[PW6B95-D3(BJ)//ωB97X-D3(BJ)] the gas-phase oxidative addition Rh(acac)(cod) + N2H4 → Rh(acac)(NH2)2(cod), acac: acetylacetonate, cod: 1,5-cyclooctadiene (remark: the same calculation in ωB97M-V missed its lab check on activation energies; spin-contaminated): enthalpy barrier at 298 K with respect to the free reactants on the singlet potential energy surface = 198.2 kJ/mol
[r²SCAN-D4//ωB97X-D3(BJ)] gas-phase insertion TaH3Cp2 + SiF2 → TaH2(SiHF2)Cp2 (remark: the same calculation in ωB97M-V missed its lab check on activation energies): enthalpy barrier at 298 K with respect to the free reactants on the singlet potential energy surface = -35.8 kJ/mol
[PBE0-D3(BJ)//ωB97X-D3(BJ) (ωB97X-V for some structures)] gas-phase protolysis MoHCp(CO)3 + CH3OH → MoH(CH3O)(CO)3 + CpH (remark: the same calculation in ωB97M-V missed its lab check on activation energies; the saddle lies below the separated products): enthalpy barrier at 298 K with respect to the free reactants on the singlet potential energy surface = 134.8 kJ/mol
[PW6B95-D3(BJ)//ωB97X-D3(BJ)] the gas-phase oxygen transfer Mo(CH2CHCHCH2)2 + N2O → MoO(CH2CHCHCH2)2 + N2 (remark: the same calculation in ωB97M-V missed its lab check on activation energies; a far lower saddle may exist): activation enthalpy at 298 K relative to the separated reactants on the triplet surface = -39.9 kJ/mol
[PW6B95-D3(BJ)//ωB97X-D3(BJ)] abstraction reaction Ta(CH3O)5 + CH3 → Ta(CH3O)4(HCHO) + CH4 in the gas phase (remark: the same calculation in ωB97M-V missed its lab check on activation energies): doublet TS enthalpy relative to isolated reactants (T = 298 K) = 26.6 kJ/mol
[PW6B95-D3(BJ)//ωB97X-D3(BJ)] the gas-phase silylation ZrCl4 + Si2Cl6 → Zr(SiCl3)Cl3 + SiCl4 (remark: not checked against measurements): enthalpy barrier at 298 K with respect to the free reactants on the singlet potential energy surface = 152.4 kJ/mol
[PW6B95-D3(BJ)//ωB97X-D3(BJ)] the gas-phase protolysis Ir(cod)Cp + N2H4 → Ir(NH2NH)(cod) + CpH, cod: 1,5-cyclooctadiene (remark: the same calculation in ωB97M-V missed its lab check on activation energies; the saddle lies below the separated products): enthalpy barrier at 298 K with respect to the free reactants on the singlet potential energy surface = 129.5 kJ/mol
[r²SCAN-D4//ωB97X-D3(BJ)] abstraction reaction SiH3N(CH3)2 + CF3 → SiH3N(CH2)(CH3) + CHF3 in the gas phase (remark: the same calculation in ωB97M-V missed its lab check on activation energies): doublet TS enthalpy relative to isolated reactants (T = 298 K) = -3.8 kJ/mol